DFT results

Task: estimate the PBE result for rhombohedral Sc5SnS4 (R-3m).
Answer: heat of formation -1.6 eV/atom

Q: What does PBEsol give for tetragonal MnNi3Be4 (I4/mmm)?
A: The maximum local moment m_max is 2.02 μ_B, the J_s is 0.33 T, the abs(P(E_F)) is 57 % and the magnetic energy difference ΔE = E_other − E_FM (lowest-energy other order) is 49 meV per magnetic atom.

Q: What does PBEsol+DMFT at 600 K give for rhombohedral Mn4O7 (R-3)?
A: The proportion of states on the magnetic ions at that gap's poorer edge is 60 %.

Q: What does r2SCAN give for orthorhombic CuFeSeS (I212121)?
A: The maximum local moment m_max is 3.37 μ_B, the J_s is 0.00 T and the magnetic energy difference ΔE = E_other − E_FM (lowest-energy other order) is -366.6 meV per magnetic atom.